First-principles data

* C8H14N4O6P2 (P-1, triclinic): r2SCAN+rVV10 electrons per atom (filled shells, C 2p) 2.9, band centre from the valence band top (filled shells, C 2p) -4.44 eV, electrons per atom (filled shells, H 1s) 0.6, band centre from the valence band top (filled shells, H 1s) -6.04 eV, electrons per atom (filled shells, P 3p) 1.3, band centre from the valence band top (filled shells, P 3p) -5.15 eV
* ordered LaGa0.5Al3.5 (P4mm, tetragonal): r²SCAN electrons per atom (filled shells, Ga 4p) 2.3, band centre from the Fermi level (filled shells, Ga 4p) -3.32 eV, electrons per atom (filled shells, Al 3p) 2.1, band centre from the Fermi level (filled shells, Al 3p) -3.53 eV